Calculations on Ba4TiRu3O12 (space group R-3m, no. 166) with r2SCAN yield a calculated density of 6.72 g/cm³, a formation energy with respect to competing phases of 3 meV/atom and a cohesive energy per atom of 5.69 eV atom⁻¹. Calculations on chalcopyrite magnesium silicon arsenide (space group I-42d, no. 122) with r2SCAN+rVV10 yield a calculated density of 3.62 g/cm³, a formation energy with respect to competing phases of -21 meV/atom and a cohesive energy per atom of 3.60 eV atom⁻¹. Calculations on ZrInAl (space group I4_1/amd, no. 141) with PBEsol yield a calculated density of 6.62 g/cm³, a formation energy with respect to competing phases of 15 meV/atom and an electronic density of states at the Fermi level N(E_F) of 0.29 per eV per atom. Calculations on Ti15VN16 (space group Im-3m, no. 229) with r2SCAN yield a calculated density of 5.45 g/cm³, a formation energy with respect to competing phases of 5 meV/atom, a cohesive energy per atom of 6.64 eV atom⁻¹ and an electronic density of states at the Fermi level N(E_F) of 0.40 per eV per atom. With r2SCAN, we obtain for Ag16Hg7RhGe8O32 (space group P1) a calculated density of 7.66 g/cm³, a formation energy with respect to competing phases of 91 meV/atom and a cohesive energy per atom of 3.54 eV atom⁻¹. With r2SCAN+U, we obtain for Bi3V16O32 (space group P1) a calculated density of 5.57 g/cm³ and a formation energy with respect to competing phases of 13 meV/atom. Calculations on GeVO2 (space group C2/m) with r2SCAN+U yield a calculated density of 5.33 g/cm³, a formation energy with respect to competing phases of 180 meV/atom and an electronic density of states at the Fermi level N(E_F) of 0.13 per eV per atom. With r2SCAN, we obtain for SmCuZnAs2 (space group P3m1) a calculated density of 7.12 g/cm³ and a formation energy with respect to competing phases of -2 meV/atom. With r2SCAN+rVV10, we obtain for Zn3BeTe4 (space group I-42m, no. 121) a calculated density of 5.59 g/cm³, a formation energy with respect to competing phases of 6 meV/atom and a cohesive energy per atom of 2.88 eV atom⁻¹. Calculations on MnFeSn4 (space group I422, no. 97) with r2SCAN yield a calculated density of 8.08 g/cm³, a cohesive energy per atom of 3.39 eV atom⁻¹ and an electronic density of states at the Fermi level N(E_F) of 0.47 per eV per atom. Calculations on MnNi4Al3 (space group Im-3m, no. 229) with r2SCAN yield a calculated density of 6.48 g/cm³, a formation energy with respect to competing phases of 24 meV/atom, a cohesive energy per atom of 4.64 eV atom⁻¹ and an electronic density of states at the Fermi level N(E_F) of 0.37 per eV per atom. Calculations on ilmenite-type ZnMnO3 with r2SCAN+rVV10 yield a calculated density of 5.80 g/cm³, a formation energy with respect to competing phases of 3 meV/atom and a cohesive energy per atom of 4.69 eV atom⁻¹. Calculations on MgCdZn2Te4 (space group I-42m) with r2SCAN yield a calculated density of 5.11 g/cm³, a formation energy with respect to competing phases of 15 meV/atom and a cohesive energy per atom of 2.52 eV atom⁻¹. Calculations on La2Ni2I (space group C2/m, no. 12) with r2SCAN+rVV10 yield a calculated density of 6.70 g/cm³, a formation energy with respect to competing phases of -64 meV/atom, a cohesive energy per atom of 4.72 eV atom⁻¹ and an electronic density of states at the Fermi level N(E_F) of 0.57 per eV per atom. Calculations on Rb2CuTaSe4 (space group Fddd) with r2SCAN yield a calculated density of 4.81 g/cm³, a formation energy with respect to competing phases of -11 meV/atom and a cohesive energy per atom of 4.07 eV atom⁻¹. Calculations on Ag3SeF2 (space group P2_1/c, no. 14) with r2SCAN+rVV10 yield a calculated density of 7.48 g/cm³, a formation energy with respect to competing phases of 51 meV/atom and a cohesive energy per atom of 3.13 eV atom⁻¹.